Calculated properties

[DFT (r2SCAN)] Cu₃Mg₂Y (P6₃/mmc, No. 194): ⟨V_Bader⟩(Y) = 16.5 Å3, ⟨V_Bader⟩(Mg) = 6.9 Å3, ⟨V_Bader⟩(Cu) = 25.1 Å3
[DFT (r2SCAN)] Ca₂Ni₃P₄Zn (P4̄m2, No. 115): ⟨V_Bader⟩(Ca) = 12.3 Å3, ⟨V_Bader⟩(Ni) = 12.7 Å3, ⟨V_Bader⟩(Zn) = 12.4 Å3, ⟨V_Bader⟩(P) = 18.6 Å3
[DFT (r2SCAN)] ZnInAl (Pm): ⟨V_Bader⟩(Zn) = 20.0 Å3, ⟨V_Bader⟩(In) = 26.5 Å3, ⟨V_Bader⟩(Al) = 14.1 Å3
[DFT (r2SCAN)] Rh4ZnGa3 (R-3m): ⟨V_Bader⟩(Rh) = 16.2 Å3, ⟨V_Bader⟩(Zn) = 10.3 Å3, ⟨V_Bader⟩(Ga) = 10.7 Å3
[DFT (r2SCAN)] Ti3Ir2Ga (P4/mmm): ⟨V_Bader⟩(Ti) = 10.0 Å3, ⟨V_Bader⟩(Ir) = 20.7 Å3, ⟨V_Bader⟩(Ga) = 20.8 Å3
[DFT (r2SCAN)] F₇HRb₂Ti (P2₁/m, No. 11): ⟨V_Bader⟩(Rb) = 25.4 Å3, ⟨V_Bader⟩(Ti) = 6.5 Å3, ⟨V_Bader⟩(H) = 1.0 Å3, ⟨V_Bader⟩(F) = 16.6 Å3
[r²SCAN+U] natrochalcite-type Co₂H₃Mo₂NaO₁₀: ⟨V_Bader⟩(Na) = 8.7 Å3, ⟨V_Bader⟩(Co) = 9.2 Å3, ⟨V_Bader⟩(Mo) = 10.6 Å3, ⟨V_Bader⟩(O) = 15.0 Å3, ⟨V_Bader⟩(H) = 1.5 Å3
[DFT (r2SCAN)] SnSi2O6 (C2/c): ⟨V_Bader⟩(Sn) = 9.9 Å3, ⟨V_Bader⟩(Si) = 2.7 Å3, ⟨V_Bader⟩(O) = 15.5 Å3